DFT results

Sn₂Ni₅MnN₂ in No. 139 by r2SCAN => E_form -0.08 eV/atom
GaIn₃Se₃S in No. 160 by rVV10 => E_form -0.52 eV/atom
NbWGe₂Si₂ in No. 8 by WC (remark: doubtful: it includes the strain energy of another functional's geometry) => E_form -0.31 eV/atom
InBi₃Se₆ in No. 160 by LDA => E_form -0.39 eV/atom
Al₄Ba₂Si₃As in No. 115 by PBEsol => E_form -0.35 eV/atom
SnNiPd₂ in No. 225 by RPA@r2SCAN => E_form -0.41 eV/atom
LiH₃N₃C₃O₃Cl in No. 160 by r2SCAN => E_form -0.92 eV/atom
Pd₂Fe₂Sc₃Zr in No. 107 by PBEsol => E_form -0.54 eV/atom
Ni4GeSi in P4/mmm by MS-PBEl => E_form -0.26 eV/atom
Al₃AuLa₃Si₂ in No. 189 by MS1 => E_form -0.66 eV/atom
Zn₂SeTe in No. 156 by LDA (remark: doubtful: it includes the strain energy of another functional's geometry) => E_form -0.47 eV/atom
GaGeSb in No. 166 by SG4 => E_form 0.03 eV/atom
Ga₂BaSe₄ in No. 66 by HSE06 => E_form -1.26 eV/atom
InGaK₂O₄ in No. 10 by r2SCAN+rVV10 => E_form -1.89 eV/atom
L21 Ru₂TiGe by MACE-MPA-0 (machine-learned potential) => E_form -0.70 eV/atom
AgLaMgSi₂ in No. 119 by r2SCAN => E_form -0.51 eV/atom